Task: estimate the transition-state theory on optB88-vdW//r2SCAN+rVV10 result for the reaction SiH2(NEt2)2 → SiH(NEt2)2* + H* (SiH2(NEt2)2 = bis(diethylamino)silane) at a full inhibitor layer of aniline (bound by aniline → C6H6N* + ½ H2; 2.6 per nm²), less one molecule per cell, on clean Mo(110) (1.54 nm² supercell, gas pressure 10 Pa) (remark: not checked against measurements; with estimated vibrations).
Answer: Arrhenius activation energy of the reaction from the adsorbed state (250 °C) 0.22 eV, log10 of the rate constant of the reaction from the adsorbed state in s⁻¹ (250 °C) 11.0, log10 of the reverse rate constant in s⁻¹ (250 °C) 10.2 and log10 of the reaction probability per collision (250 °C) 0.0

Q: What does CCSD(T)//ωB97X-D3(BJ) give for the gas-phase dissociative ionization e⁻ + AsMe2 → AsMe + CH3⁺ + 2 e⁻ (remark: not checked against measurements)?
A: The thermochemical threshold energy at 0 K is 12.29 eV.

Q: What does r2SCAN-D4//ωB97X-D3(BJ) give for gaseous FeH2(CO)2⁻ (doublet, anion of: dicarbonyldihydridoiron)?
A: The electronic energy of the quartet relative to the doublet is 0.83 eV.

Task: estimate the RPBE//rev-vdW-DF2 result for the dissociation step *Ti(HCl)(NH2)Cl3 → *Ti(NH2)Cl3 + *HCl on the (100) facet of TiN terminated by both N and Ti (remark: freeing the products takes more than this barrier; only an estimate, as no saddle converged; a reactant or product has no intact minimum; the top lies below the separated reactants or products).
Answer: activation barrier from the adsorbed reactant -0.08 eV

Q: What does PBEsol ΔSCF on r2SCAN geometries give for a Si atom (bonded to 4 O at 1.61 to 1.63 Å; 3.5 Å into the amorphous SiO2 from the electrode's outer plane) in a stack of a-HfO2/a-SiO2 between TiN(001) electrodes with 1.7 extra O atoms per nm² (remark: atoms' shifts narrowly missed their lab check; one small model of the interface; the oxide's binding energies are probably too high)?
A: The core-level Si 2p binding energy (from the Fermi level, calibrated to one measured line) is 102.65 eV.

Task: estimate the DFT (PBEsol) result for He migration by the interstitial mechanism in fcc Ir (space group Fm-3m) (path: the lowest for long-range travel) (remark: this method missed its lab check).
Answer: migration volume (positive if pressure raises the barrier) 0.7 Å³, slope of the migration barrier with tensile biaxial strain in the (111) plane (minimum over orientations) -142 meV/%, slope of the migration barrier with tensile biaxial strain in the (111) plane (maximum over orientations) 89 meV/%, slope of the migration barrier with tensile strain under uniaxial stress along [100] (minimum over orientations) -20 meV/% and slope of the migration barrier with tensile strain under uniaxial stress along [100] (maximum over orientations) 17 meV/%

Task: estimate the ωB97M-V/SMD//B3LYP-D4 result for aqueous Si–Si oxidation with HO2⁻ as the oxidant at the SiF2-Si edge unit of a Si(100) cluster model (ten-atom Si cage, dangling bonds saturated with hydrogen) (with 3 extra water molecules treated explicitly, 1 mol L⁻¹ etchant, oxidation via a multistep mechanism) (remark: this method missed its lab check).
Answer: electronic energy of the reactant complex relative to the separated reactants -40.4 kJ/mol, electronic energy of the intermediate relative to the separated reactants (adduct) -116.9 kJ/mol, electronic energy of the second transition state relative to the separated reactants (Si-O forms, Si-Si breaks, O-O breaks and H transfer) -86.5 kJ/mol and electronic energy of the product complex relative to the separated reactants -647.0 kJ/mol

Q: What does CCSD(T)//ωB97X-D3(BJ) give for the gas-phase dissociative electron attachment e⁻ + GaH2(AsH3) → GaH(AsH3) + H⁻ (remark: not checked against measurements)?
A: The thermochemical threshold energy at 0 K is 1.11 eV.

Task: estimate the DFT (PBEsol) result for the Σ5 (310)[001] symmetric tilt GB in CsCl-type RuAl with P on Al sites (1.18 solutes per nm² of boundary) (remark: not checked against measurements).
Answer: segregation energy from the same sort of site in bulk RuAl (negative if bound) (most stable site) -0.59 eV

Task: estimate the r2SCAN + defect scattering theory result for Pd vacancy in PdAl (space group P213) (remark: not checked against measurements).
Answer: residual resistivity in the dilute limit 12.9 μΩ cm per at.%

Q: What does rev-vdW-DF2 give for an ordered monolayer of the carboxylic acid C13H26O2 (R-COOH → RCOO* + ½ H2, R = dodecyl) on bare Cu(100) (5.26 molecules per nm², 2 per cell) (remark: not checked against measurements)?
A: The reaction energy per molecule (from the uncoated surface and the gas, negative if favourable) is -1.87 eV, the reaction energy per area (from the uncoated surface and the gas, negative if favourable) is -9.8 eV/nm² and the work function of the uncoated surface is 4.82 eV.

Task: estimate the optB88-vdW//rev-vdW-DF2 result for HfI3 (hafnium triiodide) (space group P6_3/mcm) (remark: not checked against measurements; has imaginary modes).
Answer: energy of formation (from solid Hf and I₂ gas) -1.23 eV/atom

Q: What does transition-state theory on optB88-vdW//r2SCAN+rVV10 give for the reaction Si-H* + MoO2Cl2 → Si-MoO2Cl* + HCl at a full inhibitor layer of butylphosphonic acid (bound by BuPO3H2 + H* → PC4H10O3* + H2; 5.1 per nm²) on Si(100)-(2×1):H with one H per dimer atom (1.18 nm² supercell, gas pressure 10 Pa) (remark: not checked against measurements; from a constrained structure, not a true saddle; other bonds change too; with estimated vibrations)?
A: The log10 of the rate constant of the reaction from the adsorbed state in s⁻¹ (400 °C) is -22.6.

Q: What does ωB97M-V//r2SCAN+rVV10 give for Zr(NEtMe)4 adsorbed on bare Cu2O(111) (coverage 0.81 per nm², intact) (remark: not checked against measurements; the surface is metastable, as it has a lower form)?
A: The adsorption energy (negative if bound) is -3.61 eV.

Task: estimate the HSE06 on r2SCAN geometries result for an O atom (bonded to 2 In and 1 Ga; 3.63 Å from the defect) at interstitial H (charge -1; as a hydroxyl; nearest metals In at 2.6 Å, In at 2.8 Å, In at 2.8 Å, In at 2.9 Å and Ga at 3.0 Å) in indium gallium oxide (amorphous, 3 In per 1 Ga) (remark: such values missed their lab check; a learned potential made the glass; the structure isn't a minimum in HSE06; it may ionize in a larger cell; metals trap two of the electrons, and in HSE06 such forms are almost never as stable as charge +1; includes a lasting rearrangement of the glass).
Answer: quadrupole coupling C_Q of ¹⁷O 5.04 MHz

Q: What does r2SCAN+rVV10 give for ML α-In2Se3 (-4% in-plane biaxial strain, coherent polarization reversal, lattice parameters held fixed) (remark: not checked against measurements; rough)?
A: The barrier out of a deeper well on the path is 101 meV per 5-atom cell.

Q: What does B2GP-PLYP-D3(BJ)//ωB97X-D3(BJ) give for the gas-phase electron–Ta(O)H collision process yielding the TaH⁺ fragment ion, a neutral O atom and 2 free electrons (remark: not checked against measurements; a ground state's spin is unsure)?
A: The thermochemical threshold energy at 0 K is 15.40 eV.

Q: What does B2GP-PLYP-D3(BJ)//ωB97X-D3(BJ) give for Se(NCO)2 → Se(NCO) + NCO (gas phase) (remark: not checked against measurements)?
A: The bond dissociation energy at 0 K is 2.55 eV.

Q: What does r2SCAN + T-matrix and Boltzmann transport give for substitutional La on the Ga site in 3C-gallium phosphide (neutral defects at 1e20 cm⁻³) (remark: this method missed its lab check; rough, as an atom is too loosely held to be harmonic)?
A: The reduction of the lattice thermal conductivity at 300 K is 73 % and the added thermal resistivity at 300 K is 26 m K/kW.

Q: What does r2SCAN-D4/SMD//B3LYP-D4 with 12 explicit outer waters give for the aqueous half-reaction [VOF2(OH)(H2O)2] + e⁻ ⇌ [VOF2(OH)(H2O)]⁻ + H2O (remark: the method's mean absolute error on like measurements is 0.30 V; a species may have a lower form)?
A: The standard reduction potential vs SHE is 0.50 V.

Q: What does r2SCAN on r2SCAN+rVV10 geometries give for the reaction Si-O + H2O → Si-OH + H-O of one molecule with one Si-O bond in amorphous SiO2 of low density (at one 1.63 Å bond picked as typical, with the attacked Si bonded to 4 O, and the leaving O to 2 Si at an angle of 127° to the bond) (remark: not checked against measurements; the glass is a bond-switching model)?
A: The energy of the molecule beside the bond before it reacts (relative to the free gas and the empty glass) is -0.33 eV.

Q: What does PBE0-D3(BJ)//ωB97X-D3(BJ) give for gaseous FeCp(CO)2 (name: dicarbonyl(cyclopentadienyl)iron)?
A: The adiabatic ionization energy is 7.00 eV.

Q: What does r2SCAN+rVV10 give for initially bare diamond(100), with symmetric dimers (2×1), after adsorbing 7.9 H per nm² (1.01 nm² cell) (remark: r2SCAN+rVV10's magnetism here may be an artefact; this method missed its lab check on level shifts)?
A: The highest occupied level of the slab (relative to vacuum) is -5.21 eV and the lowest unoccupied level of the slab (relative to vacuum) is -2.88 eV.

Q: What does DFT (r2SCAN) give for a Zn atom (bonded to 4 O; 3.55 Å from the defect) at an O vacancy holding two H (charge +2; as one H on metal and a hydroxyl; the missing O was bonded to 2 Ga and 1 Zn; nearest metals Ga at 1.9 Å, Ga at 2.0 Å, Zn at 2.9 Å, Ga at 3.3 Å and Ga at 3.3 Å) in amorphous oxide with a metal composition of In:Ga:Zn = 1:3:2 (remark: not checked against measurements; a learned potential made the glass; without the cell's charged background, about 0.2 eV higher per unit of positive charge; with the core hole its sign may differ)?
A: The initial-state Zn 1s binding-energy shift (relative to its element's mean in the defect-free film) is 0.71 eV and the initial-state Zn 1s binding-energy shift (relative to the same atom without the defect) is 0.36 eV.

Q: What does rev-vdW-DF2 give for subsurface N interstitial in W(110) (adsorbate density 5.3 N nm⁻² (3/cell), lowest-energy subsurface position of the weakest-bound atom for depths down to 2.15 Å, remaining adsorbates on the surface)?
A: The vibrational frequency of N in the fixed host (lowest of three modes) is 328 cm⁻¹, the vibrational frequency of N in the fixed host (middle of three modes) is 362 cm⁻¹ and the vibrational frequency of N in the fixed host (highest of three modes) is 773 cm⁻¹.

Task: estimate the ωB97M-V//ωB97X-D3(BJ) result for dissociative ionization of gaseous Si(GeH3)F3 into Si(GeH3)F2 + F⁺ + 2 e⁻ by electron impact (remark: not checked against measurements).
Answer: thermochemical threshold energy at 0 K 24.23 eV

Q: What does r2SCAN+rVV10 give for wurtzite Al0.75Sc0.25N alloyed with Ca and Hf at 2.08% and 2.08% of the cation sites, respectively (cell and ions relaxed to zero stress, single Al34Sc12HfCaN48 SQS cell)?
A: The mean Bader charge of Al is 2.49 e, the mean Bader charge of Sc is 1.88 e, the mean Bader charge of Ca is 1.42 e, the mean Bader charge of Hf is 2.35 e and the mean Bader charge of N is -2.32 e.

Task: estimate the r2SCAN+rVV10 result for octafluorocyclobutane adsorbed on bare α-Al2O3(0001) (adsorbed without dissociation, 0.73/nm²).
Answer: shortest bond from adsorbate F to surface Al 2.06 Å and largest change in C-F bond length on adsorption 0.044 Å

Task: estimate the r2SCAN + transition-state theory with r2SCAN vibrations result for the Al adatom on Al/Mo-terminated A15 Mo3Al(100) (ideal surface with the energetically preferred termination) (remark: this method missed its lab check on pure metals' adatoms; may include the magnetism of the slab's underside; uses lower magnetic states in which it wasn't relaxed; this ideal face wouldn't be stable in equilibrium).
Answer: log10 of the defect's own diffusion coefficient in cm²/s at 300 °C (along the faster of two perpendicular surface axes) -12.2

Q: What does transition-state theory on HSE06-D3(BJ)//r2SCAN+rVV10 give for the reaction H* + H* → H2(g) (recombinative desorption) at neighbouring atoms of two dimers in one row (Si-H and Sn-H) on otherwise adsorbate-free Si(001)-(2×1) (A = 2.36 nm² per surface cell) (remark: r2SCAN+rVV10 missed its lab check on barriers; a state with two lone dangling bonds may have a lower, spin-polarized form)?
A: The log10 of the rate constant of crossing the barrier in s⁻¹ (400 °C) is 1.9, the log10 of the rate constant of crossing the barrier in s⁻¹ (600 °C) is 4.5, the log10 of the rate constant of crossing the barrier in s⁻¹ (800 °C) is 6.1 and the log10 of the rate constant of crossing the barrier in s⁻¹ (1000 °C) is 7.3.

Q: What does rev-vdW-DF2 give for BCl3 adsorbed on bare CoSi2(111), ending in a Si-Co-Si trilayer (coverage 0.91 per nm², reacted: split into BCl2 (on Co and Si) and Cl (on Co and Si), 1 B-Cl bond opened) (remark: not checked against measurements; other products may be lower)?
A: The reactive adsorption energy from the gas (negative if exothermic) is -1.05 eV.

Q: What does DFT (PBEsol) give for B-substituted wurtzite Al0.67Sc0.33N (16.7% cation-site substitution) (zero stress, single Al24Sc16B8N48 SQS, lowest-energy unconstrained switching path found, 48 f.u. reversed) (remark: not checked against measurements)?
A: The switching barrier is 48.2 meV per formula unit.